DFT results

| Compound | Space group | Case | Method | Remark | Result |
|---|---|---|---|---|---|
| IGZO | P2/m, #10 | zinc–oxygen divacancy, Ga and Zn ordered in rows, charge +1, spin 1/2, on the O site with 2 Ga and 2 Zn at a mean 1.99 Å, about C1 symmetry, nucleus: Zn with 4 O at 1.96 to 2.03 Å, 4.41 Å from the atom with the most spin | r2SCAN on HSE06 geometries | - | C_Q(⁶⁷Zn) 8.32 MHz; spin density integrated over the atom's Voronoi cell 0.006 electrons |
| zinc oxide | - | Ni replacing Zn, charge +1, spin 3/2, about C3v symmetry, nucleus: Zn with 4 O at 1.95 to 2.04 Å, 3.22 Å from the atom with the most spin, mean of 3 alike | r2SCAN on HSE06 geometries | - | C_Q(⁶⁷Zn) 13.5 MHz; spin density integrated over the atom's Voronoi cell 0.005 electrons |
| silicon | - | Zn at a substitutional site adjacent to Zn at a substitutional site, charge 0, spin 1, about D3d symmetry, nucleus: Zn with 3 Si at 2.38 Å and 1 Zn at 2.80 Å, part of the defect, 2.38 Å from the atom with the most spin, mean of 2 alike | HSE06 | the ground state is unsure; probably depends on the cell's size | C_Q(⁶⁷Zn) 52.8 MHz; η_Q 0.00; spin density integrated over the atom's Voronoi cell 0.110 electrons; spin-up minus spin-down s occupation in the atom's PAW sphere -0.005 electrons; net p-electron spin within the atom's projector augmented-wave sphere 0.064 electrons; atomic d spin population ρ_d (PAW sphere) 0.011 electrons |